crystal, symmetry, case, functional, remark, result
AlInPSb, P3m1, -, PBE+D3(BJ), -, formation enthalpy -0.2 eV atom⁻¹
GeSe4Sn, -, "free-standing 2D crystal, under an in-plane biaxial strain of +3.2%", PBE, -, VBM depth below vacuum 6.1 eV
SnCSi6, P-42m, +0.75% uniaxial strain along [001], PBE, -, length of lattice vector a 5.368 angstrom; unit-cell edge length c 5.296 angstrom; density 3.256 g cm⁻³; mean nearest-neighbor separation 2.179 angstrom; minimum distance from C to its nearest neighbors 2.030 angstrom; longest C–X distance (X = first-shell neighbor) 2.030 angstrom
HfNb3S8, I-42m, constrained to the HfZr3S8 lattice, r2SCAN, doubtful, density of states within about 0.4 eV of the Fermi energy 0.782 states/eV per atom